Simulation summary

Within DFT (r2SCAN), Am5Tc2O12 (C2/m, #12) is found to have a magnitude of the Am spin magnetic moment with spin-orbit coupling of 5.11 μB, a magnitude of the Tc spin magnetic moment with spin-orbit coupling of 1.16 μB and a net μ_spin (SOC) of 28.18 μB per formula unit.
Within r²SCAN+rVV10, ordered MoTe0.5SeS0.5 (P3m1, #156) is found to have an ε2 at 0.5 eV excluding the intraband (Drude) term of 0.02, an ε2 at 0.75 eV excluding the intraband (Drude) term of 0.07, an ε2 at 1 eV excluding the intraband (Drude) term of 0.26, an ε2 at 1.25 eV excluding the intraband (Drude) term of 3.1, an ε2 at 1.5 eV excluding the intraband (Drude) term of 4.9 and an ε2 at 2 eV excluding the intraband (Drude) term of 9.4.
C16H12N2NiO8S4 (P-1, #2) was studied in r²SCAN+rVV10 shifted to the HSE06 gap, where its zero-frequency electronic refractive index equals 1.93, its high-frequency dielectric constant equals 3.72, its refractive index n (λ = 589 nm) equals 2.06, its long-wavelength refractive-index anisotropy equals 0.673, its birefringence Δn at 589 nm equals 0.887 and its threshold energy for direct absorption of 1 per micrometer equals 2.74 eV.
MnRhGe (P-62m, #189) was studied in DFT (r2SCAN), where its shear modulus of elasticity equals 66.2 GPa, its Young's modulus (Y) equals 175 GPa, its Poisson's ratio ν equals 0.32, its ρ_calc equals 8.63 g/cm^3, its hydrostatic bulk modulus equals 159 GPa and its elastic anisotropy (universal index) equals 0.19.
MgInCr4Se8 (F-43m, #216) was studied in DFT (r2SCAN), where its log-log slope of magnetic moment versus volume equals 0.46 and its hydrostatic bulk modulus equals 66.8 GPa.
Within r²SCAN+rVV10, Ca3Br5Cl (Cmmm, #65) is found to have an energy above the hull (EAH) of 15 meV per atom, a crystal binding energy relative to isolated atoms of 4.08 eV/atom and a ρ_calc of 3.19 g/cm^3.
Within DFT (r2SCAN), MnNiIrAl (F-43m, #216) is found to have a reflectance at 450 nm of 43 %, a reflectance at 550 nm of 53 %, a reflectance at 633 nm of 56 % and a reflectance at 650 nm of 56 %.
Y3Mg3ZnGa2 (P-62m, #189) was studied in DFT (r2SCAN), where its Bader partial charge averaged over Y sites equals 1.51 e, its Bader partial charge averaged over Mg sites equals 1.32 e, its Bader partial charge averaged over Zn sites equals -3.09 e and its Bader partial charge averaged over Ga sites equals -2.70 e.
TbRh2B2C (I4/mmm, #139) was studied in DFT (r2SCAN), where its EFG tensor eigenvalue Vzz for Rh equals 12.9 ×10²¹ V/m², its η of the EFG at Rh equals 0.00, its EFG tensor eigenvalue Vzz for B equals -1.48 ×10²¹ V/m², its η of the EFG at B equals 0.00, its B quadrupolar coupling constant CQ (absolute value) equals 1.45 MHz and its highest nuclear quadrupole resonance frequency of boron equals 0.726 MHz.
Within DFT (r2SCAN), Ba4Ag3Ga (Pmm2, #25) is found to have a bare intraband plasma frequency ħω_p of 2.56 eV, a minimum unscreened plasma energy over polarizations of 1.37 eV, a lowest plasmon excitation energy of 8.11 eV, a −ε′/ε″ (633 nm) of 0.64, a solar absorptance αs (opaque) of 43 % and a visible transmittance T_vis at a film thickness of 10 nm of 49 %.
Ir2CoGa (Fm-3m) was studied in DFT (r2SCAN), where its magnitude of the Ir spin magnetic moment with spin-orbit coupling equals 0.33 μB, its magnitude of the Co spin magnetic moment with spin-orbit coupling equals 2.05 μB and its net μ_spin (SOC) equals 2.59 μB per formula unit.
MgHf3Zn4 (Pmmm, #47) was studied in DFT (r2SCAN), where its Bader partial charge averaged over Mg sites equals 1.55 e, its Bader partial charge averaged over Hf sites equals 1.05 e and its Bader partial charge averaged over Zn sites equals -1.17 e.
Cs2RbVF6 (R-3m) was studied in r²SCAN+U, where its EFG tensor eigenvalue Vzz for Cs equals 0.73 ×10²¹ V/m², its η of the EFG at Cs equals 0.01, its Cs quadrupolar coupling constant CQ (absolute value) equals 0.061 MHz, its highest nuclear quadrupole resonance frequency of cesium equals 0.013 MHz, its EFG tensor eigenvalue Vzz for Rb equals -0.29 ×10²¹ V/m² and its η of the EFG at Rb equals 0.01.
Within r²SCAN+rVV10, CaIn8Bi6 (R-3) is found to have an average Bader volume per Ca atom of 16.6 Å3, an average Bader volume per In atom of 29.4 Å3 and an average Bader volume per Bi atom of 38.3 Å3.
ZrP2O6F2 (P-3m1, #164) was studied in r²SCAN+rVV10, where its compression modulus equals 38 GPa.
Hf6FeCo5 (Immm, #71) was studied in DFT (r2SCAN), where its number of 5d electrons per hafnium atom in filled states equals 3.2, its occupied Hf 5d band centre relative to EF equals -2.54 eV, its number of 3d electrons per iron atom in filled states equals 6.9, its occupied Fe 3d band centre relative to EF equals -1.66 eV, its number of 3d electrons per cobalt atom in filled states equals 7.8 and its occupied Co 3d band centre relative to EF equals -2.42 eV.